zinc-blende GaAs (-1% biaxial strain parallel to (110)) was studied in PBEsol, where its lowest ω_opt(Γ) (< 0 if imaginary) equals 265.8 1/cm.

Within PBE+U, Ca2CoTaO6 in P21/m is found to have a magnetic moment of 0.0 Bohr magnetons per atom.

RuNi₂AgAl₄ in R-3m (+3.6% biaxial strain parallel to (0001)) was studied in PET-OMat-S (machine-learned potential), where its E_strain equals 29.66 meV per atom and its mean in-plane stress σ_∥ (positive = tensile) equals 9.339 GPa.

V₆PdSi in Pm-3 was studied in MACE-MPA-0 (machine-learned potential) (remark: without LO-TO splitting), where its highest optical phonon frequency at Γ equals 293 1/cm.

1T-SnSe₂ (uniaxial ε_[1-100] = +3%, ε_⊥ = 0) was studied in PBE+D3(BJ), where its mean nearest-neighbour distance equals 2.738 Å, its shortest Sn–neighbor distance in the first coordination shell equals 2.738 Å and its maximum distance from Sn to its first-shell neighbors equals 2.774 Å.

Zn₄AlVO₈ in P2/m was studied in LDA (remark: doubtful: it includes the strain energy of another functional's geometry), where its E_f equals -2.2 eV atom⁻¹.

CdMnSeTe in R3m (under uniaxial strain of -1% in the [0001] direction) was studied in PBEsol (remark: not the ground state), where its average transverse strain equals 0.292 %.

YLuTa2O8 in C2 (+2% uniaxial strain along [010]) was studied in r2SCAN, where its maximum distance from Ta to its first-shell neighbors equals 1.948 Å and its average transverse strain equals -0.402 %.